| formula | symmetry | theory | formation energy [eV/atom] |
|---|---|---|---|
| AlBe$_{2}$Cl$_{2}$F$_{5}$ | C2/m, no. 12 | r2SCAN | -3.07 |
| LiCu4FeO8 | P2/m | r2SCAN | -0.89 |
| Ta4CoSi | P4/mcc | r2SCAN | -0.41 |
| LaGa$_{2}$(BO$_{3}$)$_{3}$ | P321, No. 150 | r2SCAN | -2.66 |
| GaRh$_{2}$Pa | Fm$\bar{3}$m, no. 225 | r2SCAN | -0.69 |
| SmCd$_{2}$Ga$_{2}$ | Pmma, No. 51 | r2SCAN | -0.46 |
| caesium hexafluoroantimonate (CsSbF$_{6}$) | R$\bar{3}$, No. 148 | r2SCAN | -2.80 |
| CsCuCdTe2 | I-4m2 | r2SCAN | -0.66 |
| NaCaScF$_{6}$ | P$\bar{3}$, No. 147 | r2SCAN | -3.96 |
| Cs$_{2}$K$_{2}$OF$_{2}$ | Cmmm, No. 65 | r2SCAN | -2.11 |
| Mg2FeNi5B2 | P4/mbm | r2SCAN | -0.25 |
| Fe$_{2}$Cr$_{2}$O$_{3}$F$_{6}$ | R$\bar{3}$c, No. 167 | r²SCAN+U | -2.44 |